Si(100)-(2×1), with one H on each dimer atom, etch step (*Si)Si(OH)3 + HF(g) → *SiH + SiF(OH)3(g) (HF breaking the last Si-Si back bond; once the site has reacted with 2 H2O), 1.18 nm² cell; RPBE//r2SCAN+rVV10 (remark: not checked against measurements); binding energy of the reactant on the surface before reaction (negative if bound) -0.23 eV; energy of the separated products relative to the separated reactants -2.07 eV; ΔE from separated reactants to adsorbed products, prior to desorption -1.78 eV; E_des of the gaseous product -0.29 eV
amorphous SiO2 surface bearing 4.1 Si-CH3 groups per square nanometer, etch step (*O)3Si(CH3) + HCl(g) → (*O)2SiCl(CH3) + *OH (HCl breaking the Si-O back bond), at the Si that starts bonded to O at 1.61, O at 1.64, O at 1.66 and C at 1.84 Å, whose 1.66 Å bond breaks, 1.45 nm² cell; HSE06-D3(BJ)//r2SCAN+rVV10 with a ωB97M-V cluster correction (remark: not checked against measurements; one patch of a glass that a learned potential made; one site of one small amorphous model); initial-state adsorption energy E_ad (negative for binding) -0.37 eV